* IrRhZnAl intermetallic [F-43m, no. 216]: PBEsol elastic constant C44 130.5 GPa, Poisson's ratio (Hill average) 0.286, longitudinal speed of sound in a polycrystal 5.588 km/s, transverse speed of sound in a polycrystal 3.059 km/s, elastic Debye temperature 429.1 K
* Mn3Co2Te6 [R-3]: r2SCAN (remark: doubtful) elastic constant C44 28.59 GPa, highest zone-centre vibration of the computed cell 178.9 cm⁻¹, Poisson's ratio (Hill average) 0.310, longitudinal speed of sound in a polycrystal 3.686 km/s, transverse speed of sound in a polycrystal 1.936 km/s, elastic Debye temperature 226.8 K